First-principles data

| Compound | Symmetry | System | Theory | Remark | Result |
|---|---|---|---|---|---|
| AuAl | P21/m | off-center O on Au's site, the 2e Au site whose nearest neighbor is Al at 2.59 Å, cell with β = 92° | r2SCAN | - | relaxation volume (240-site supercell) -3.8 Å³; distance from the defect atom to the nearest Al atom 1.80 Å; displacement of the O defect atom from the center of its site 1.32 Å; Bader charge of the O defect atom -1.81 e |
| SrTiO₃ glass | - | reaction Ti-O + H2O → Ti-OH + H-O of one molecule with one Ti-O bond, one scissile bond of 1.96 Å chosen for a low-energy product, 5 O around the attacked Ti, 2 Ti and 1 Sr around the leaving O at 103° and 121° to the scissile bond | transition-state theory on r2SCAN+rVV10 | not checked against measurements; a learned potential made the glass; other bonds change too; may be several orders of magnitude too high; the search is unsure in glasses with a metal; the attacked bond doesn't fully break; no tunnelling or back reaction | log10 of the rate constant in s⁻¹ (once the molecule is beside the bond, 25 °C) 7.1; log10 of the rate per bond in s⁻¹ (in equilibrium with the gas at 1 bar, 25 °C) -2.0 |